Computed values

## hydroxylated rutile SnO2(110) with 4.7 terminal OH and 4.7 bridging OH per nm², reaction O-H* + O-Sn(tBu)(NMe2)2* → (O)2Sn(tBu)(NMe2)* + HNMe2 (later ligand exchange; following O-H* + Sn(tBu)(NMe2)3 → O-Sn(tBu)(NMe2)2* + HNMe2; the grafted Sn is bonded to one O of the surface), 1.29 nm² surface cell
rev-vdW-DF2//r2SCAN+rVV10 results
remark: not checked against measurements; sensitive to the slab's thickness
reaction energy ΔE_r to the isolated products: 0.34 eV
overall reaction energy to separated products, best site found: 0.12 eV
reaction energy to the adsorbed products, before desorption: -0.40 eV
desorption energy of the gaseous product: 0.74 eV

## orthorhombic RhSi (Pnma), vacancy-mediated migration of Pt, Si-substitutional, in a pair with V_Si, axes chosen so that c > a > b
RPBE on r2SCAN geometries results
remark: not checked against measurements
binding energy of the solute–vacancy pair (positive values mean binding): 0.48 eV

## t-HfO2:Sc (P42/nmc) with 12.5% Sc on the cation sublattice and 3.12% charge-compensating V_O on the O sublattice, film constrained in plane to the (111) net of the polar phase, biaxially strained by 0%, own lowest-energy orientation, alloy modeled by one Hf28Sc4O62 SQS
HSE06 on r2SCAN+rVV10 geometries results
remark: the same calculation in r2SCAN+rVV10 missed its lab check; the tetragonal cell is distorted, and is tetragonal only on average
energy difference from the polar Pca2_1 film, E − E_film(Pca2_1): 12.6 meV per formula unit

## (CH3)2NNH2(ad) → CH3N(CH2)NH2(ad) + H(ad) on Mo(110) with toluene precoverage 1.1 nm⁻², surface cell area 1.75 nm²
harmonic transition-state theory on optB88-vdW//rev-vdW-DF2 results
remark: the same calculation in rev-vdW-DF2 missed its lab check on clean surfaces' barriers; any barrier to entering the layer is left out; may be too fast, as any rise to the separated fragments isn't counted
common logarithm of the reaction probability per surface collision from the gas phase at 300 °C, layer blocking not included: 0.0

## hexagonal NbSi2 (P6_222), vacancy-mediated migration of La, substitutional on the Si site, paired with V_Si
PBEsol on r2SCAN geometries results
remark: not checked against measurements; activation energies built on it missed their lab check
migration energy along [001]: 2.45 eV
upper bound on the 3D migration barrier: 3.10 eV
E_saddle,max (solute hops) − E_min (solute–vacancy pair): 2.45 eV

## cubic RuSi (Pm-3m), dissolved Co, chemical potentials bounded by the elemental phases or spontaneous vacancy formation, competing compounds not considered
RPBE on r2SCAN geometries results
remark: not checked against measurements; a structure wasn't relaxed in its final electronic state
equilibrium E_a for interstitial diffusion from the ground-state site, Ru-rich: 5.31 eV
equilibrium E_a for interstitial diffusion from the ground-state site, Si-rich: 5.78 eV

## non-crystalline In–Ga–Zn oxide with [In]:[Ga]:[Zn] = 2:1:1, In atom (neighbours O at 2.09, 2.12, 2.18 and 2.24 Å; H at 2.09 Å; nearest metal Zn at 3.11 Å; 2.09 Å from the defect) at an O vacancy with one H 2.0 Å away (charge 0; as H on metal; the missing O was bonded to 2 In and 2 Zn; the metals nearest to the vacant site are In at 2.1 Å, In at 2.2 Å, Zn at 2.2 Å, Zn at 2.4 Å and Zn at 3.4 Å)
HSE06 on r2SCAN geometries results
remark: a learned potential made the glass; it may ionize in a larger cell; this form is never the stable one in HSE06
N_s↑ − N_s↓ in the atom's PAW sphere: 0.022 electrons
on-site p spin magnetisation within the PAW radius: 0.023 electrons
d contribution to the atomic spin moment inside the PAW sphere: 0.007 electrons

## hydroxylated α-Al2O3(0001) surface with 15.3 bridging OH groups per nm², O atom (in C4H10AlO4; bonded to C and Al; accepting 2 H bonds from O) of the adsorbed product of the step O-AlMe(OiPr)* + O3 → O-AlMe(OCMe2-OOOH)* (earlier: AlMe2(OiPr) monomer binds at O-H and loses Me as CH4), coverage 0.73 × 10¹⁴ cm⁻²
PBEsol ΔSCF on r2SCAN+rVV10 geometries results
remark: not checked against measurements; the product may have lower forms
O 1s XPS chemical shift vs. the O atom bonded to C and Al in gas-phase dimethylaluminium isopropoxide (DMAI): -1.49 eV

## pristine (001) facet of C54-type TiSi2, surface Ti atom (bonded to 6 Si, and to N, O and C of the adsorbate; level with the adsorbate-free surface's top heavy atom) beside reacted Co(CO)3(NO) (split into C3CoO3 (on Si and Ti), N (on Si and Ti) and O (on Si and Ti)), coverage 0.64 × 10¹⁴ cm⁻²
r2SCAN on r2SCAN+rVV10 geometries results
remark: the thin slab distorts; the surface is metastable, as it has a lower form; other products may be lower
Bader atomic charge q(Ti) in the electronic ground state: 1.43 e
Bader charge of Ti with the core hole (hole charge included): 1.03 e

## Ruddlesden-Popper Sr5Ti4O13 with 4 Ba for Sr in 2 formula units, lowest arrangement found, stress-free, space group Fmm2, the ideal Ruddlesden-Popper cell's axes a ≤ b, single domain at 0 K and fixed strain
GGA-PBEsol results
remark: the same calculation in r2SCAN+rVV10 missed its lab check; functionals disagree on how polar it is; seems to include a switch that may be irreversible; the cell is polar, so this may be a frozen ferroelectric's response
dielectric constant along b between fields of ±1 MV/cm: 219
induced polarisation along the b axis at 1 MV/cm, in the stiffer sense: 8.91 μC/cm2
stored energy density ∫E dP from 0 to 1 MV/cm along b, on the stiffer side of the P–E curve: 3.72 J/cm³
induced polarization along b at 1 MV/cm for the field polarity with the larger response: 29.72 μC/cm2
energy-storage density W at E = 1 MV/cm (E ∥ b, softer polarity): 3.94 J/cm³

## non-crystalline In–Ga–Zn oxide with [In]:[Ga]:[Zn] = 3:1:1, H atom (of a hydroxyl; nearest O at 0.972 and 2.32 Å; its O has In at 2.21 Å (which has 6 O), In at 2.23 Å (6 O), In at 2.29 Å (6 O)) at interstitial H (charge +1; as a hydroxyl; nearest metals In at 2.6 Å, In at 2.6 Å, In at 2.6 Å, Ga at 2.7 Å and In at 2.8 Å)
HSE06 on r2SCAN geometries results
remark: such values missed their lab check, which had only other elements; a learned potential made the glass; includes a lasting rearrangement of the glass
²H quadrupolar coupling constant (C_Q): 0.282 MHz
quadrupolar asymmetry parameter η_Q: 0.04

## 4H-CSi (P6_3mc), F_i-Mg_Si complex, 4H structure, charge state -1, at the silicon site coordinated by 4 carbon atoms at 1.88 to 1.89 Å
r²SCAN results
mean Bader charge per atom for 2 C atoms lying 2.2 Å from the defect center: -2.74 e
Bader charge of one C atom 2.3 Å from the defect center (lower value of the 2 types at that distance): -2.76 e
net Bader charge of one carbon atom located 2.3 Å from the center of the defect, for the higher-valued of 2 kinds of site there: -1.50 e
net atomic charge from Bader analysis for one Si atom 2.9 Å from the center of the defect: 2.75 e
mean Bader charge per atom for 3 Si atoms lying 3.1 Å from the defect center: 2.75 e
net atomic charge from Bader analysis for one C atom 3.2 Å from the center of the defect: -2.74 e

## V_O–H complex near the m-HfO2(001)/a-SiO2 interface, 0.8 Å from interface 2, on the monoclinic HfO2 side
r²SCAN results
remark: one site in one model; the passivant doesn't stay bonded at the defect; its depth differs with its charge; this method missed its lab check
oxygen-hydrogen bond length, charge state +3: 0.971 Å
harmonic-approximation O-H stretch wavenumber ν̃ at q = +3: 3661 cm-1
O-H stretch wavenumber with anharmonic correction, charge +3: 3465 cm-1
harmonic O–deuterium stretch wavenumber, q = +3: 2666 cm-1
anharmonic O-D stretch wavenumber at charge state +3: 2561 cm-1

## reaction 2 Ni(dmap)2(g) + 4 SiHCl3(g) → Ni2Si(s) + 4 CH3N(CH3)CH2C(CH3)O(g) + 3 SiCl4(g) + 4 H2(g), dmap: 1-dimethylamino-2-propoxide
rev-vdW-DF2 results
remark: this method missed its lab check, putting depositions too far uphill
electronic energy change of the reaction, ΔE: 0.43 eV
ΔG at 200 °C with each gas at 1 bar: -4.34 eV
ΔG at 300 °C with each gas at 1 bar: -5.19 eV
ΔG at 400 °C with each gas at 1 bar: -6.03 eV

## amorphous Ga-Zn oxide (Ga:Zn = 5:1), Ga atom (bonded to 5 O; 2.58 Å from the defect) at interstitial H (charge -1; as a hydroxyl; nearest metals Ga at 2.4 Å, Zn at 2.5 Å, Zn at 2.5 Å, Ga at 2.6 Å and Ga at 2.7 Å)
r²SCAN results
remark: such values missed their lab check; a learned potential made the glass; metals trap two of the electrons; includes a lasting rearrangement of the glass
⁷¹Ga NMR quadrupolar coupling parameter C_Q: -11.2 MHz
quadrupolar asymmetry parameter η_Q: 0.78

## hexagonal MoP (P-6m2), WC-type crystal, [2-1-10] shear loading on (0001), cell otherwise free to relax
r²SCAN results
remark: this method missed its lab check; in r2SCAN an instability sets in before the peak
theoretical strength in shear τ_th (first local maximum of the Cauchy stress): 27.7 GPa
ratio of ideal shear strength to shear modulus: 0.158

## interstitial boron at the coincidence interface of B20-structure CoSi(001) and Ru(0001), Γ = 1/0.96 atoms/nm², 5:15 interface supercell, twisted by 11.6°, Ru lattice strained 2.5% and -1.4%
r²SCAN results
remark: this method missed its lab check; an idealized interface, with no sites tried inside the Ru; r2SCAN probably overstates its magnetism; the host has moments that may be an artifact; the interface was relaxed in a higher electronic state; the conductor would break within itself first
Rice-Wang change in work of separation per solute atom, solute on the Ru fracture surface (negative if embrittling): -0.25 eV
areal change in interface separation energy caused by the solute, solute left on the Ru surface: -0.04 J/m²

## the reaction Ir(cod)(Cp)* → Ir(cyclo[CCHCHCHCH])(cod)* + H* on Ir(111) precovered with 5.6 CO per nm², 1.61 nm² cell, cod: 1,5-cyclooctadiene
harmonic transition-state theory on rev-vdW-DF2 results
remark: this method missed its lab check on clean surfaces' barriers; the barrier may be too low, as DFT didn't follow the whole path; any barrier to entering the layer is left out; may be too fast, as any rise to the separated fragments isn't counted
common logarithm of the reaction probability per surface collision from the gas phase at 300 °C, layer blocking not included: 0.0

## monoclinic Ni3Sn4 (C2/m), Ni3Sn4-type structure, axes b < c < a, β = 105°, in shear on (100) along [010], other stresses relaxed
r²SCAN results
Ni-Sn bond length (most elongated bond of this type) under a shear strain of 0%: 2.611 Å
Ni-Sn bond length (most elongated bond of this type) under a shear strain of 1.4%: 2.623 Å
Ni-Sn bond length (most elongated bond of this type) under a shear strain of 3.5%: 2.643 Å
Ni-Sn bond length (most elongated bond of this type) under a shear strain of 7%: 2.681 Å
Ni-Sn bond length (most elongated bond of this type) under a shear strain of 10.5%: 2.723 Å
Ni-Sn bond length (most elongated bond of this type) under a shear strain of 14%: 2.769 Å

## Hf/W(211) (single adatom)
transition-state theory on r2SCAN+rVV10 with PBEsol's prefactor results
remark: this method missed its lab check on barriers; the program warned about an electronic state; the slab's magnetism may be an artefact; the prefactor is assumed, and may be tenfold off
exchange rate per path with a surface atom at 25 °C: 5e-28 s⁻¹
exchange rate per path with a surface atom at 100 °C: 4.5e-20 s⁻¹
exchange rate per path with a surface atom at 250 °C: 5.3e-11 s⁻¹
exchange rate per path with a surface atom at 400 °C: 5.6e-06 s⁻¹

## Q³ α-cristobalite SiO2(101) surface (4.9 SiOH nm⁻²), band of the Si-O stretch of OH bonded to Si (mixed with the bend of OH bonded to Si; motion of the slab's own bonds; 6 modes per cell) at the reacting site after the step Hf-O-H* + TiCl4 → Hf-O-TiCl3* + HCl (earlier: HfCl4 binds at O-H and loses Cl as HCl, then H2O replaces the grafted group's Cl with OH, releasing HCl (three times)), cell area 1.6 nm²
r2SCAN+rVV10 results
remark: not checked against measurements; the product may have lower forms
absolute IR intensity A per cell (E-field perpendicular to the surface): 190 km/mol

## GaP, point defect H_i, total magnetization (μB): 1 for q = 0, 0 for q = -1, metastable minimum for q = 0
r²SCAN results
remark: one charge is never the lowest (negative U); such values missed their lab check
full width at half maximum of the emission band at 0 K for electron capture at charge 0: 0.13 eV

## rhombohedral LaAlO3 (R-3c), Cl migration by the vacancy mechanism, path: the lowest for long-range travel, on O's site, paired with a vacancy of O, charge +3
GGA-PBEsol results
remark: rough, as the host's stress is far from linear; the pair may not be bound; a rival form or path lies close; an unconfirmed saddle; not checked against measurements
pressure derivative of the migration barrier, dE_m/dP: 2.3 Å^3
strain derivative of the migration barrier for biaxial strain in the (001) plane (tensile positive): -69 meV/%
lowest (signed) strain coefficient of the migration energy among orientations, under uniaxial tension along [100]: -69 meV/%
largest (most positive) strain coefficient of the migration energy among orientations, under uniaxial tension along [100]: 44 meV/%

## non-crystalline Ga2O3, Ga atom (bonded to 4 O; 3.30 Å from the defect) at interstitial H (charge +1; as a hydroxyl; nearest metals Ga at 2.4 Å, Ga at 2.7 Å, Ga at 3.1 Å, Ga at 3.3 Å and Ga at 3.3 Å)
r²SCAN results
remark: such values missed their lab check; a learned potential made the glass
⁷¹Ga NMR quadrupolar coupling parameter C_Q: 35.5 MHz
quadrupolar asymmetry parameter η_Q: 0.71

## (111) facet of MgO, hydroxylated to 13.1 bridging OH per nm², Cl atom (bonded to Si; accepting 2 H bonds from O; Cl-Si 2.39 Å) of intact adsorbed SiH2Cl2, coverage 1.09 × 10¹⁴ cm⁻²
r2SCAN+rVV10 results
remark: at best metastable, as a reacted form is lower; a bond of the surface opens
shortest H···acceptor distance among hydrogen bonds accepted from O: 2.20 Å
vertical distance above the highest heavy atom of the adsorbate-free surface: 2.7 Å

## bare β-Si3N4(0001), surface N atom (bonded to Si, and to C of the adsorbate; 1.3 Å above the adsorbate-free surface's top heavy atom) beside reacted CF4 (split into CF2 (on N) and 2 × F (on Si)), coverage 0.67 per nm²
r2SCAN on r2SCAN+rVV10 geometries results
remark: the surface is metastable, as it has a lower form; other products may be lower
Bader atomic charge q(N) in the electronic ground state: -1.71 e
Bader charge of N with the core hole (hole charge included): -1.34 e

## NiSi (Pnma), dissolved Bi, rich limits set by the pure elements or spontaneous vacancies, ignoring other compounds
RPBE on r2SCAN geometries results
remark: the same calculation in r2SCAN missed its lab check
equilibrium activation energy for diffusion by the Si vacancy mechanism, relative to its most stable site (Ni-rich limit): 1.26 eV
activation energy for Si-vacancy-mediated diffusion at equilibrium under Si-rich conditions, referenced to the most stable site: 2.18 eV

## monoclinic HfO2 (P2_1/c), point defect Br_O, charge +2, spin 1/2, on the O site with 3 Hf at a mean 2.08 Å, about C1 symmetry, nucleus: O with 4 Hf at 2.17 to 2.28 Å, 4.89 Å from the atom with the most spin
HSE06 results
remark: this charge is never the stable one
spin-up minus spin-down p occupation in the atom's PAW sphere: 0.021 electrons

## rearranged fluorinated (0001) surface of hexagonal La2O3, with F, after uptake of 5.0 HF per nm², 1.20 nm² surface cell
r2SCAN+rVV10 results
remark: a rebuilt layer, which a real surface needn't reach
Q_Bader (mean) of added F bound to 2 La: -0.82 e
mean F-La bond length for added F bonded to 2 La: 2.424 Å

## selenium-substituted Zn0.67Mg0.33O in the layered hexagonal structure held planar, with 2.08% of anion sites occupied by Se, relaxed lattice parameters and positions (zero stress), one Zn32Mg16O47Se SQS, no configurational averaging
LDA results
remark: not checked against measurements
a: 3.415 Å
c-axis lattice parameter: 4.357 Å

## non-crystalline In2O3, O atom (bonded to 4 In; 3.64 Å from the defect) at an O vacancy (charge +2; the missing O was bonded to 4 In; nearest metals In at 2.1 Å, In at 2.1 Å, In at 2.6 Å, In at 3.0 Å and In at 3.5 Å)
r²SCAN results
remark: not checked against measurements; a learned potential made the glass; without the cell's charged background, about 0.2 eV higher per unit of positive charge; with the core hole its sign may differ
O 1s BE shift (initial state only) vs. mean O BE of the defect-free film: -0.08 eV
ΔE_B(O 1s, initial state) with respect to the same site in the defect-free cell: 0.07 eV

## an extra Pt atom in amorphous Si3N4, charge 0, mean over cells' lowest sites
r2SCAN+rVV10 on r2SCAN geometries results
remark: not checked against measurements; a learned potential made the glass; the guest binds to a flaw of the glass in some cells; the glass settled further in some cells
dissolution energy relative to bulk Pt: 1.29 eV
solution energy relative to a free platinum atom: -4.82 eV